Calculated properties

Ag2CdSiTe3S (No. 8) by the Bethe-Salpeter equation for an X-ray absorption spectrum (on r2SCAN's bands) => σ_abs at the first S K-edge XAS peak (BSE) 0.25 Mb
SrSn3S4 (No. 166) by the Bethe-Salpeter equation for an X-ray absorption spectrum (on r2SCAN's bands) (remark: at one of S's 2 sites) => σ_abs at the first S K-edge XAS peak (BSE) 0.42 Mb
ScIn3S6 (No. 141), element: S by the Bethe-Salpeter equation for an X-ray absorption spectrum (on r2SCAN's bands) (remark: at one of S's 3 sites) => σ_abs at the first S K-edge XAS peak (BSE) 0.20 Mb
dicesium trisulfide (No. 36) by the Bethe-Salpeter equation for an X-ray absorption spectrum (on r2SCAN's bands) (remark: at one of S's 2 sites) => σ_abs at the first S K-edge XAS peak (BSE) 0.32 Mb
Zn2TeS (No. 8) by the Bethe-Salpeter equation for an X-ray absorption spectrum (on r2SCAN's bands) => σ_abs at the first S K-edge XAS peak (BSE) 0.29 Mb
orthorhombic InS (Pnnm) by the Bethe-Salpeter equation for an X-ray absorption spectrum (on r2SCAN's bands) => σ_abs at the first S K-edge XAS peak (BSE) 0.25 Mb
CsLa2AgS4 (No. 63) by the Bethe-Salpeter equation for an X-ray absorption spectrum (on r2SCAN's bands) (remark: at one of S's 3 sites) => σ_abs at the first S K-edge XAS peak (BSE) 0.20 Mb
Bi3AsS3 (No. 160) by the Bethe-Salpeter equation for an X-ray absorption spectrum (on r2SCAN's bands) => σ_abs at the first S K-edge XAS peak (BSE) 0.36 Mb